Relaxed structures from a DFT study of F at the Σ3 (112)[1-10] symmetric tilt grain boundary in bcc Ta

They can include metastable forms and reference structures, such as a clean host or a free molecule. Learned potentials proposed many of the starting structures, and made any amorphous part.

A periodic cell (1 F and 128 Ta atoms), relaxed in r2SCAN:
129
Lattice="13.2193 0 0 0 13.2193 0 0 0 13.2193" pbc="T T T"
Ta 3.717 0 0
Ta 6.661 0 0.001
Ta 9.863 0 0.001
Ta 12.808 0 0
Ta 3.316 3.307 0.002
Ta 6.626 3.333 0.002
Ta 9.898 3.333 0.002
Ta 13.208 3.307 0.002
Ta 0.013 6.61 0.001
Ta 3.291 6.609 0.001
Ta 6.603 6.61 0.001
Ta 9.921 6.61 0.001
Ta 3.316 9.912 0.001
Ta 6.626 9.886 0.001
Ta 9.898 9.886 0.001
Ta 13.208 9.912 0.001
F 1.653 13.218 0.004
Ta 1.652 1.696 1.697
Ta 5.015 1.689 1.69
Ta 8.262 1.674 1.676
Ta 11.509 1.689 1.69
Ta 1.652 4.944 1.656
Ta 4.95 4.967 1.654
Ta 8.262 4.973 1.652
Ta 11.574 4.967 1.654
Ta 8.262 8.249 1.653
Ta 1.652 8.276 1.657
Ta 4.951 8.254 1.653
Ta 11.573 8.254 1.653
Ta 1.653 11.525 1.695
Ta 5.013 11.531 1.69
Ta 8.262 11.544 1.676
Ta 11.511 11.531 1.69
Ta 3.317 0.002 3.309
Ta 6.627 -0.001 3.334
Ta 9.897 -0.001 3.334
Ta 13.207 0.002 3.309
Ta 0.003 3.314 3.316
Ta 3.301 3.314 3.316
Ta 6.618 3.318 3.318
Ta 9.906 3.318 3.318
Ta 0.005 6.609 3.304
Ta 3.299 6.609 3.303
Ta 6.604 6.61 3.308
Ta 9.92 6.61 3.308
Ta 0.004 9.905 3.315
Ta 3.301 9.905 3.315
Ta 6.618 9.903 3.319
Ta 9.906 9.903 3.319
Ta 1.652 1.655 4.947
Ta 1.652 11.565 4.945
Ta 4.954 1.652 4.968
Ta 8.262 1.651 4.971
Ta 11.57 1.652 4.968
Ta 1.652 4.963 4.965
Ta 4.954 4.957 4.959
Ta 8.262 4.964 4.964
Ta 11.57 4.957 4.959
Ta 1.652 8.256 4.965
Ta 4.953 8.261 4.96
Ta 8.262 8.258 4.964
Ta 11.571 8.262 4.96
Ta 4.952 11.568 4.967
Ta 8.262 11.568 4.973
Ta 11.572 11.568 4.967
Ta 0.011 0 6.611
Ta 3.294 0 6.611
Ta 6.605 0 6.611
Ta 9.919 0 6.611
Ta 0.006 3.301 6.611
Ta 3.299 3.301 6.611
Ta 6.605 3.307 6.611
Ta 9.919 3.307 6.611
Ta 3.308 6.61 6.611
Ta 6.604 6.61 6.611
Ta 9.92 6.61 6.611
Ta 13.216 6.61 6.611
Ta 0.006 9.919 6.611
Ta 3.299 9.918 6.611
Ta 6.604 9.913 6.611
Ta 9.92 9.913 6.611
Ta 8.262 1.651 8.249
Ta 1.652 1.655 8.277
Ta 4.952 1.651 8.255
Ta 11.572 1.651 8.255
Ta 1.652 4.964 8.257
Ta 4.953 4.958 8.262
Ta 8.262 4.961 8.258
Ta 11.571 4.958 8.262
Ta 1.652 8.256 8.257
Ta 4.955 8.263 8.263
Ta 8.262 8.256 8.257
Ta 11.569 8.263 8.263
Ta 1.652 11.564 8.275
Ta 4.953 11.568 8.254
Ta 8.262 11.57 8.25
Ta 11.57 11.568 8.254
Ta 6.627 0.001 9.888
Ta 9.897 0.001 9.888
Ta 0.004 3.315 9.906
Ta 3.301 3.315 9.906
Ta 6.618 3.315 9.904
Ta 9.906 3.315 9.904
Ta 0.004 6.61 9.919
Ta 3.3 6.61 9.919
Ta 6.606 6.61 9.914
Ta 9.918 6.61 9.914
Ta 0.003 9.905 9.905
Ta 3.302 9.905 9.905
Ta 6.618 9.903 9.905
Ta 9.906 9.903 9.905
Ta 3.316 13.218 9.914
Ta 13.208 13.218 9.914
Ta 1.652 1.695 11.525
Ta 5.012 1.689 11.531
Ta 8.262 1.674 11.546
Ta 11.512 1.689 11.531
Ta 1.652 11.523 11.523
Ta 5.015 11.53 11.532
Ta 8.262 11.546 11.546
Ta 11.51 11.53 11.532
Ta 1.652 4.944 11.565
Ta 4.952 4.966 11.569
Ta 8.262 4.969 11.569
Ta 11.572 4.966 11.569
Ta 8.262 8.247 11.57
Ta 1.652 8.274 11.566
Ta 4.951 8.252 11.568
Ta 11.573 8.252 11.568

A periodic cell (1 F and 127 Ta atoms), relaxed in r2SCAN:
128
Lattice="13.2193 0 0 0 13.2193 0 0 0 13.2193" pbc="T T T"
Ta 3.419 0.001 0
Ta 6.622 0.001 0
Ta 9.698 0 0
F 11.918 0.001 -0.001
Ta 3.295 3.282 -0.001
Ta 6.614 3.31 0
Ta 0.012 3.38 0
Ta 0.021 6.61 0
Ta 3.301 6.61 0
Ta 6.614 6.61 0
Ta 9.939 6.61 0
Ta 0.012 9.84 -0.001
Ta 3.295 9.938 0
Ta 6.614 9.91 -0.001
Ta 9.939 9.93 0.001
Ta 1.605 1.569 1.571
Ta 11.616 1.636 1.636
Ta 4.959 4.956 1.649
Ta 8.277 4.96 1.648
Ta 4.959 8.265 1.649
Ta 8.276 8.261 1.647
Ta 1.606 11.649 1.57
Ta 11.617 11.585 1.634
Ta 4.964 1.665 1.665
Ta 8.259 1.67 1.668
Ta 1.675 4.945 1.661
Ta 11.574 4.945 1.662
Ta 1.674 8.275 1.661
Ta 11.576 8.274 1.663
Ta 4.964 11.556 1.664
Ta 8.26 11.552 1.667
Ta 3.295 0 3.282
Ta 6.614 0.001 3.309
Ta 9.939 0.001 3.289
Ta 0.013 3.285 3.286
Ta 3.303 3.288 3.287
Ta 6.618 3.304 3.303
Ta 9.943 3.3 3.299
Ta 0.017 6.61 3.296
Ta 3.312 6.611 3.305
Ta 6.621 6.61 3.304
Ta 9.934 6.611 3.297
Ta 0.013 9.934 3.285
Ta 3.304 9.932 3.288
Ta 6.618 9.917 3.303
Ta 9.943 9.92 3.298
Ta 0.012 0.001 3.38
Ta 1.676 1.661 4.946
Ta 11.574 1.665 4.946
Ta 1.674 11.559 4.946
Ta 11.575 11.556 4.945
Ta 8.277 1.649 4.957
Ta 4.959 1.65 4.955
Ta 1.663 4.956 4.955
Ta 4.972 4.956 4.956
Ta 8.278 4.956 4.956
Ta 11.585 4.957 4.957
Ta 1.663 8.264 4.954
Ta 4.973 8.265 4.955
Ta 8.278 8.264 4.956
Ta 11.584 8.262 4.956
Ta 4.96 11.571 4.955
Ta 8.278 11.572 4.957
Ta 0.019 0.001 6.609
Ta 3.304 0.001 6.609
Ta 6.616 0.001 6.609
Ta 9.936 0.001 6.609
Ta 0.016 3.298 6.609
Ta 3.311 3.305 6.611
Ta 6.622 3.303 6.609
Ta 9.935 3.297 6.611
Ta 0.011 6.61 6.609
Ta 3.325 6.61 6.609
Ta 6.63 6.61 6.609
Ta 9.926 6.61 6.609
Ta 0.016 9.922 6.609
Ta 3.312 9.915 6.608
Ta 6.622 9.918 6.609
Ta 9.935 9.923 6.608
Ta 4.96 1.649 8.264
Ta 8.278 1.648 8.262
Ta 1.674 1.661 8.273
Ta 11.575 1.664 8.274
Ta 1.663 4.956 8.264
Ta 4.973 4.955 8.263
Ta 8.278 4.956 8.263
Ta 11.584 4.958 8.263
Ta 1.663 8.264 8.263
Ta 4.972 8.264 8.262
Ta 8.278 8.264 8.263
Ta 11.585 8.263 8.261
Ta 1.676 11.56 8.272
Ta 4.959 11.57 8.264
Ta 8.277 11.571 8.261
Ta 11.574 11.556 8.273
Ta 0.012 -0.001 9.838
Ta 3.295 0.001 9.937
Ta 6.614 0 9.909
Ta 9.939 0 9.929
Ta 0.013 3.287 9.933
Ta 3.304 3.288 9.931
Ta 6.618 3.303 9.916
Ta 9.943 3.3 9.921
Ta 0.017 6.61 9.922
Ta 3.312 6.61 9.914
Ta 6.622 6.61 9.915
Ta 9.934 6.61 9.922
Ta 0.013 9.935 9.932
Ta 3.303 9.932 9.932
Ta 6.618 9.916 9.916
Ta 9.943 9.92 9.92
Ta 1.606 1.571 11.648
Ta 11.617 1.635 11.585
Ta 4.964 1.665 11.554
Ta 8.26 1.669 11.551
Ta 1.674 4.945 11.558
Ta 11.576 4.946 11.556
Ta 4.959 4.955 11.569
Ta 8.276 4.959 11.571
Ta 1.675 8.275 11.558
Ta 4.959 8.264 11.569
Ta 8.277 8.26 11.571
Ta 11.574 8.275 11.556
Ta 4.964 11.555 11.553
Ta 8.26 11.55 11.55
Ta 11.616 11.584 11.582
Ta 1.606 11.651 11.648
Ta 9.939 3.29 13.218

A periodic cell (1 F and 108 Ta atoms), relaxed in r2SCAN with the first 12 atoms held:
109
Lattice="9.3474 0 0 4.6737 8.5862 0 0 0 24.359" pbc="T T T"
Ta 1.168 1.592 0.673
Ta 5.842 1.592 0.673
Ta 5.842 4.454 0.673
Ta 10.516 4.454 0.673
Ta 5.842 7.316 0.673
Ta 10.516 7.316 0.673
Ta 3.505 0.161 23.686
Ta 8.179 0.161 23.686
Ta 3.506 3.023 23.686
Ta 8.179 3.023 23.686
Ta 3.506 5.885 23.686
Ta 8.179 5.885 23.686
Ta 3.505 0.73 2.068
Ta 8.177 0.73 2.069
Ta 3.505 3.591 2.071
Ta 8.178 3.591 2.072
Ta 8.178 6.454 2.068
Ta 12.852 6.453 2.069
Ta 5.842 2.642 3.379
Ta 10.516 2.64 3.379
Ta 5.843 5.503 3.376
Ta 10.515 5.503 3.374
Ta 5.841 8.366 3.374
Ta 10.516 8.364 3.373
Ta 3.508 1.672 4.721
Ta 8.18 1.673 4.721
Ta 3.508 4.532 4.721
Ta 8.181 4.534 4.723
Ta 8.183 7.397 4.72
Ta 12.853 7.396 4.72
Ta 1.173 0.718 6.065
Ta 5.846 0.704 6.067
Ta 5.846 3.564 6.072
Ta 10.52 3.573 6.078
Ta 5.846 6.431 6.066
Ta 10.52 6.427 6.067
Ta 3.509 2.608 7.429
Ta 8.187 2.608 7.428
Ta 3.504 5.468 7.418
Ta 8.194 5.468 7.419
Ta 8.192 8.336 7.411
Ta 12.853 8.337 7.41
Ta 5.85 7.334 8.703
Ta 5.851 1.63 8.766
Ta 1.176 1.657 8.78
Ta 5.851 4.471 8.759
Ta 10.526 4.516 8.789
Ta 10.525 7.371 8.767
Ta 3.526 0.685 10.078
Ta 8.177 0.685 10.079
Ta 3.509 3.55 10.095
Ta 8.192 3.551 10.095
Ta 3.536 6.414 10.077
Ta 8.168 6.415 10.077
Ta 5.85 8.25 11.293
Ta 10.523 2.849 11.413
Ta 5.85 2.687 11.495
Ta 5.851 5.495 11.466
Ta 10.526 5.64 11.489
Ta 10.525 8.45 11.51
F 1.185 1.171 12.835
Ta 8.159 7.051 12.837
Ta 12.888 7.054 12.838
Ta 3.569 1.325 12.853
Ta 8.126 1.33 12.854
Ta 3.513 4.197 12.85
Ta 8.185 4.197 12.85
Ta 10.524 5.136 14.248
Ta 5.848 2.183 14.253
Ta 5.848 5.056 14.254
Ta 5.85 7.897 14.295
Ta 10.522 7.935 14.262
Ta 10.522 2.421 14.539
Ta 3.512 0.294 15.593
Ta 8.188 0.294 15.593
Ta 3.554 3.173 15.604
Ta 8.144 3.171 15.603
Ta 3.535 6.035 15.572
Ta 8.164 6.034 15.571
Ta 5.848 1.242 16.934
Ta 5.848 4.113 16.942
Ta 10.522 4.134 16.934
Ta 5.848 6.974 16.938
Ta 10.521 6.988 16.921
Ta 1.174 1.253 16.997
Ta 3.521 2.206 18.304
Ta 8.171 2.204 18.303
Ta 3.518 5.072 18.284
Ta 8.175 5.072 18.285
Ta 8.184 7.928 18.282
Ta 12.856 7.929 18.282
Ta 1.17 0.291 19.644
Ta 5.843 0.28 19.637
Ta 5.844 3.143 19.642
Ta 10.517 3.15 19.646
Ta 5.844 6.012 19.633
Ta 10.517 6.005 19.617
Ta 3.51 1.242 20.988
Ta 8.173 1.241 20.986
Ta 3.507 4.106 20.984
Ta 8.176 4.105 20.985
Ta 8.183 6.966 20.977
Ta 12.848 6.966 20.977
Ta 5.842 2.183 22.296
Ta 10.516 2.182 22.291
Ta 5.842 5.045 22.291
Ta 10.515 5.045 22.287
Ta 5.841 7.904 22.287
Ta 10.516 7.907 22.291

A periodic cell (1 F and 108 Ta atoms), relaxed in r2SCAN with the first 12 atoms held:
109
Lattice="9.3474 0 0 4.6737 8.5862 0 0 0 24.359" pbc="T T T"
Ta 1.168 1.592 0.673
Ta 5.842 1.592 0.673
Ta 5.842 4.454 0.673
Ta 10.516 4.454 0.673
Ta 5.842 7.316 0.673
Ta 10.516 7.316 0.673
Ta 3.505 0.161 23.686
Ta 8.179 0.161 23.686
Ta 3.506 3.023 23.686
Ta 8.179 3.023 23.686
Ta 3.506 5.885 23.686
Ta 8.179 5.885 23.686
Ta 3.506 0.733 2.07
Ta 8.183 0.733 2.064
Ta 3.507 3.596 2.074
Ta 8.181 3.595 2.069
Ta 8.179 6.455 2.071
Ta 12.855 6.457 2.07
Ta 5.846 2.649 3.375
Ta 10.52 2.646 3.38
Ta 5.842 5.508 3.383
Ta 10.52 5.506 3.381
Ta 5.845 8.37 3.377
Ta 10.524 8.372 3.373
Ta 3.515 1.683 4.726
Ta 8.185 1.677 4.712
Ta 3.512 4.543 4.735
Ta 8.188 4.536 4.728
Ta 8.195 7.396 4.712
Ta 12.863 7.4 4.724
Ta 1.176 0.719 6.062
Ta 5.87 0.713 6.055
Ta 5.855 3.583 6.075
Ta 10.529 3.569 6.09
Ta 5.85 6.442 6.08
Ta 10.534 6.43 6.064
Ta 3.53 2.623 7.434
Ta 8.197 2.629 7.417
Ta 8.201 5.47 7.426
Ta 8.209 8.323 7.364
Ta 12.888 8.356 7.421
Ta 3.508 5.487 7.453
Ta 1.156 1.664 8.73
Ta 5.91 1.678 8.743
Ta 5.854 4.54 8.779
Ta 10.53 4.515 8.802
Ta 5.867 7.385 8.77
Ta 10.548 7.364 8.762
Ta 3.789 0.512 9.943
Ta 8.181 0.715 10.103
Ta 3.55 3.626 10.088
Ta 8.161 3.581 10.113
Ta 3.537 6.446 10.114
Ta 8.166 6.394 10.107
F 2.246 1.625 10.795
Ta 5.831 2.723 11.507
Ta 5.813 5.582 11.506
Ta 10.512 5.688 11.536
Ta 5.789 8.406 11.498
Ta 10.541 8.475 11.542
Ta 10.311 2.979 11.723
Ta 8.171 1.345 12.856
Ta 3.484 4.215 12.868
Ta 8.093 4.25 12.904
Ta 8.169 7.086 12.867
Ta 12.858 7.077 12.868
Ta 3.53 1.331 12.963
Ta 5.827 2.191 14.282
Ta 10.496 2.211 14.327
Ta 5.811 5.064 14.29
Ta 10.489 5.067 14.273
Ta 5.84 7.928 14.256
Ta 10.506 7.924 14.296
Ta 3.503 0.29 15.593
Ta 8.179 0.286 15.585
Ta 3.496 3.158 15.584
Ta 8.153 3.153 15.609
Ta 3.496 6.016 15.586
Ta 8.166 6.014 15.592
Ta 5.837 1.244 16.943
Ta 5.834 4.111 16.943
Ta 10.504 4.113 16.944
Ta 5.831 6.978 16.932
Ta 10.514 6.966 16.932
Ta 1.157 1.251 16.95
Ta 3.498 2.196 18.29
Ta 8.167 2.195 18.295
Ta 3.501 5.056 18.285
Ta 8.167 5.059 18.292
Ta 8.174 7.92 18.28
Ta 12.849 7.918 18.286
Ta 1.161 0.279 19.634
Ta 5.836 0.279 19.635
Ta 5.834 3.142 19.637
Ta 10.508 3.142 19.638
Ta 5.835 6.005 19.636
Ta 10.511 6.002 19.631
Ta 3.498 1.237 20.981
Ta 8.171 1.238 20.983
Ta 3.499 4.099 20.981
Ta 8.172 4.102 20.983
Ta 8.175 6.963 20.98
Ta 12.846 6.962 20.981
Ta 5.838 2.179 22.291
Ta 10.513 2.178 22.29
Ta 5.839 5.041 22.289
Ta 10.514 5.041 22.289
Ta 5.839 7.903 22.288
Ta 10.513 7.903 22.29

A periodic cell (1 F and 108 Ta atoms), relaxed in r2SCAN with the first 12 atoms held:
109
Lattice="9.3474 0 0 4.6737 8.5862 0 0 0 24.359" pbc="T T T"
Ta 1.168 1.592 0.673
Ta 5.842 1.592 0.673
Ta 5.842 4.454 0.673
Ta 10.516 4.454 0.673
Ta 5.842 7.316 0.673
Ta 10.516 7.316 0.673
Ta 3.505 0.161 23.686
Ta 8.179 0.161 23.686
Ta 3.506 3.023 23.686
Ta 8.179 3.023 23.686
Ta 3.506 5.885 23.686
Ta 8.179 5.885 23.686
Ta 3.506 0.743 2.071
Ta 8.18 0.746 2.066
Ta 3.509 3.605 2.075
Ta 8.177 3.605 2.072
Ta 8.181 6.466 2.074
Ta 12.859 6.469 2.068
Ta 5.846 2.662 3.388
Ta 10.518 2.655 3.379
Ta 5.849 5.52 3.379
Ta 10.527 5.516 3.368
Ta 5.844 8.382 3.368
Ta 10.521 8.387 3.377
Ta 3.511 1.694 4.741
Ta 8.185 1.701 4.724
Ta 3.526 4.552 4.716
Ta 8.186 4.563 4.728
Ta 8.183 7.428 4.717
Ta 12.878 7.419 4.711
Ta 10.546 6.447 6.014
Ta 5.86 0.745 6.079
Ta 1.179 0.75 6.064
Ta 5.851 3.613 6.098
Ta 10.535 3.597 6.07
Ta 5.882 6.484 6.077
Ta 3.514 2.649 7.448
Ta 8.179 2.681 7.43
Ta 3.548 5.497 7.418
Ta 8.208 5.535 7.429
Ta 8.161 8.392 7.383
Ta 12.922 8.392 7.4
Ta 10.789 7.222 8.612
Ta 1.117 1.733 8.783
Ta 5.88 1.753 8.769
Ta 10.516 4.535 8.787
Ta 5.895 4.574 8.793
Ta 5.859 7.436 8.803
F 9.314 8.379 9.499
Ta 8.164 0.742 10.107
Ta 8.158 3.612 10.113
Ta 3.514 3.703 10.11
Ta 8.145 6.449 10.124
Ta 3.556 6.46 10.125
Ta 3.226 1.047 10.312
Ta 5.836 2.746 11.527
Ta 5.849 5.591 11.531
Ta 10.515 5.64 11.522
Ta 10.459 2.781 11.552
Ta 5.778 8.46 11.578
Ta 10.55 8.495 11.576
Ta 8.152 1.311 12.876
Ta 3.483 4.141 12.88
Ta 8.159 4.191 12.867
Ta 8.158 7.035 12.897
Ta 12.834 7.022 12.884
Ta 3.483 1.28 12.986
Ta 5.841 2.164 14.281
Ta 10.481 2.162 14.296
Ta 5.822 5.018 14.285
Ta 10.499 5.024 14.265
Ta 5.821 7.88 14.304
Ta 10.509 7.888 14.273
Ta 3.494 0.239 15.616
Ta 8.162 0.251 15.599
Ta 3.495 3.111 15.588
Ta 8.167 3.115 15.596
Ta 3.493 5.971 15.584
Ta 8.168 5.967 15.598
Ta 1.15 1.218 16.95
Ta 5.835 1.215 16.944
Ta 5.833 4.073 16.938
Ta 10.503 4.081 16.938
Ta 5.828 6.936 16.945
Ta 10.512 6.939 16.935
Ta 3.493 2.169 18.288
Ta 8.168 2.167 18.295
Ta 3.494 5.03 18.281
Ta 8.169 5.029 18.288
Ta 8.169 7.89 18.291
Ta 12.841 7.89 18.295
Ta 1.157 0.26 19.638
Ta 5.832 0.258 19.638
Ta 5.831 3.121 19.638
Ta 10.507 3.122 19.637
Ta 5.831 5.983 19.636
Ta 10.506 5.983 19.635
Ta 3.497 1.224 20.982
Ta 8.171 1.222 20.986
Ta 3.497 4.085 20.98
Ta 8.17 4.084 20.981
Ta 8.171 6.947 20.983
Ta 12.843 6.946 20.985
Ta 5.839 2.17 22.29
Ta 10.514 2.169 22.291
Ta 5.838 5.031 22.288
Ta 10.512 5.031 22.288
Ta 5.838 7.893 22.29
Ta 10.511 7.893 22.292

A periodic cell (1 F and 108 Ta atoms), relaxed in r2SCAN with the first 12 atoms held:
109
Lattice="9.3474 0 0 4.6737 8.5862 0 0 0 24.359" pbc="T T T"
Ta 1.168 1.592 0.673
Ta 5.842 1.592 0.673
Ta 5.842 4.454 0.673
Ta 10.516 4.454 0.673
Ta 5.842 7.316 0.673
Ta 10.516 7.316 0.673
Ta 3.505 0.161 23.686
Ta 8.179 0.161 23.686
Ta 3.506 3.023 23.686
Ta 8.179 3.023 23.686
Ta 3.506 5.885 23.686
Ta 8.179 5.885 23.686
Ta 3.51 0.737 2.07
Ta 8.179 0.734 2.06
Ta 3.508 3.598 2.08
Ta 8.18 3.593 2.072
Ta 8.189 6.451 2.064
Ta 12.859 6.457 2.069
Ta 10.518 2.64 3.39
Ta 5.845 2.652 3.381
Ta 5.843 5.513 3.381
Ta 10.531 5.499 3.368
Ta 5.844 8.376 3.367
Ta 10.539 8.369 3.366
Ta 3.522 1.685 4.729
Ta 8.181 1.688 4.713
Ta 8.19 4.538 4.72
Ta 3.51 4.551 4.75
Ta 8.207 7.386 4.667
Ta 12.889 7.418 4.724
Ta 1.147 0.742 6.038
Ta 5.904 0.742 6.058
Ta 5.834 3.617 6.084
Ta 10.517 3.588 6.089
Ta 10.556 6.437 6.064
Ta 5.865 6.47 6.079
Ta 8.459 8.145 7.276
Ta 3.535 2.703 7.432
Ta 8.128 2.674 7.435
Ta 8.182 5.464 7.438
Ta 3.537 5.518 7.453
Ta 12.863 8.377 7.454
F 2.297 0.745 8.068
Ta 5.82 1.688 8.807
Ta 5.804 4.546 8.801
Ta 10.51 4.597 8.811
Ta 5.81 7.375 8.823
Ta 10.564 7.392 8.821
Ta 10.238 1.924 8.993
Ta 3.474 3.593 10.139
Ta 8.127 3.635 10.148
Ta 8.166 6.487 10.117
Ta 12.852 6.454 10.135
Ta 3.531 0.741 10.178
Ta 8.116 0.74 10.173
Ta 5.822 5.627 11.517
Ta 10.497 5.646 11.55
Ta 5.827 8.482 11.537
Ta 5.797 2.754 11.551
Ta 10.465 2.789 11.617
Ta 10.5 8.485 11.556
Ta 3.485 1.332 12.89
Ta 8.146 1.353 12.905
Ta 3.487 4.206 12.887
Ta 8.144 4.21 12.902
Ta 8.162 7.065 12.874
Ta 12.838 7.072 12.882
Ta 5.821 2.187 14.298
Ta 10.497 2.192 14.313
Ta 10.499 5.049 14.284
Ta 5.823 5.051 14.285
Ta 5.825 7.914 14.282
Ta 10.501 7.909 14.298
Ta 3.495 0.268 15.599
Ta 8.165 0.271 15.601
Ta 3.495 3.137 15.6
Ta 8.161 3.136 15.607
Ta 3.493 5.996 15.593
Ta 8.166 5.998 15.595
Ta 1.155 1.234 16.947
Ta 5.829 1.232 16.948
Ta 5.83 4.098 16.945
Ta 10.504 4.097 16.944
Ta 5.828 6.959 16.94
Ta 10.504 6.957 16.941
Ta 3.494 2.183 18.293
Ta 8.167 2.183 18.295
Ta 3.495 5.046 18.289
Ta 8.166 5.046 18.292
Ta 8.168 7.907 18.288
Ta 12.842 7.907 18.291
Ta 1.157 0.273 19.637
Ta 5.831 0.271 19.639
Ta 5.832 3.134 19.64
Ta 10.505 3.134 19.64
Ta 5.832 5.997 19.638
Ta 10.506 5.995 19.636
Ta 3.497 1.233 20.983
Ta 8.171 1.233 20.985
Ta 3.497 4.095 20.983
Ta 8.17 4.095 20.985
Ta 8.171 6.957 20.983
Ta 12.844 6.957 20.983
Ta 5.838 2.175 22.293
Ta 10.512 2.175 22.291
Ta 5.837 5.037 22.292
Ta 10.512 5.037 22.29
Ta 5.838 7.899 22.29
Ta 10.511 7.899 22.29

A periodic cell (1 F and 107 Ta atoms), relaxed in r2SCAN with the first 12 atoms held:
108
Lattice="9.3474 0 0 4.6737 8.5862 0 0 0 24.359" pbc="T T T"
Ta 1.168 1.592 0.673
Ta 5.842 1.592 0.673
Ta 5.842 4.454 0.673
Ta 10.516 4.454 0.673
Ta 5.842 7.316 0.673
Ta 10.516 7.316 0.673
Ta 3.505 0.161 23.686
Ta 8.179 0.161 23.686
Ta 3.506 3.023 23.686
Ta 8.179 3.023 23.686
Ta 3.506 5.885 23.686
Ta 8.179 5.885 23.686
Ta 3.504 0.74 2.079
Ta 8.179 0.743 2.075
Ta 3.505 3.604 2.075
Ta 8.178 3.602 2.082
Ta 8.177 6.466 2.084
Ta 12.851 6.467 2.082
Ta 5.84 2.657 3.395
Ta 10.518 2.655 3.395
Ta 5.84 5.517 3.388
Ta 10.514 5.52 3.385
Ta 5.844 8.38 3.393
Ta 10.514 8.38 3.393
Ta 3.503 1.671 4.738
Ta 8.183 1.691 4.745
Ta 3.503 4.548 4.729
Ta 12.854 7.418 4.742
Ta 8.177 4.554 4.752
Ta 8.174 7.416 4.762
Ta 1.18 0.726 6.117
Ta 5.84 0.73 6.109
Ta 5.851 3.588 6.109
Ta 10.508 3.591 6.105
Ta 5.848 6.447 6.08
Ta 10.505 6.45 6.079
Ta 3.51 2.652 7.39
Ta 3.5 5.477 7.445
Ta 12.855 8.378 7.431
Ta 8.186 2.636 7.457
Ta 8.178 5.521 7.466
Ta 8.173 8.393 7.531
Ta 10.575 7.369 8.748
Ta 1.255 1.639 8.848
Ta 5.834 1.671 8.779
Ta 5.84 4.516 8.816
Ta 10.51 4.525 8.805
Ta 5.792 7.361 8.75
Ta 8.204 0.744 10.085
Ta 3.477 3.533 10.08
Ta 8.186 3.629 10.096
Ta 3.506 6.438 10.101
Ta 8.184 6.641 10.103
F 4.524 1.46 10.687
Ta 5.913 8.539 11.414
Ta 10.471 2.805 11.536
Ta 10.526 5.647 11.486
Ta 5.874 5.694 11.505
Ta 10.567 8.455 11.452
Ta 5.963 2.893 11.608
Ta 3.501 1.282 12.824
Ta 8.19 1.313 12.823
Ta 3.511 4.207 12.812
Ta 12.867 7.07 12.808
Ta 8.199 4.192 12.883
Ta 8.192 7.009 12.899
Ta 1.194 2.164 14.241
Ta 5.824 2.161 14.249
Ta 5.848 5.031 14.236
Ta 10.535 5.031 14.246
Ta 5.856 7.912 14.204
Ta 10.529 7.891 14.212
Ta 3.507 0.267 15.532
Ta 8.187 0.251 15.546
Ta 3.509 3.131 15.536
Ta 8.188 3.113 15.574
Ta 3.514 5.988 15.554
Ta 8.188 5.979 15.572
Ta 1.172 1.222 16.904
Ta 5.844 1.225 16.906
Ta 5.842 4.087 16.912
Ta 10.525 4.085 16.917
Ta 5.844 6.95 16.897
Ta 10.53 6.952 16.901
Ta 8.182 7.901 18.249
Ta 3.508 2.174 18.256
Ta 8.185 2.176 18.263
Ta 3.509 5.035 18.265
Ta 8.183 5.039 18.265
Ta 12.857 7.896 18.257
Ta 1.171 0.264 19.61
Ta 5.843 0.265 19.611
Ta 5.842 3.127 19.616
Ta 10.519 3.126 19.617
Ta 5.843 5.99 19.614
Ta 10.52 5.989 19.615
Ta 3.504 1.226 20.964
Ta 8.179 1.227 20.964
Ta 3.505 4.089 20.969
Ta 8.179 4.09 20.968
Ta 8.178 6.952 20.967
Ta 12.853 6.952 20.968
Ta 5.842 2.175 22.278
Ta 10.517 2.175 22.28
Ta 5.842 5.037 22.28
Ta 10.517 5.037 22.28
Ta 5.842 7.899 22.281
Ta 10.516 7.899 22.279
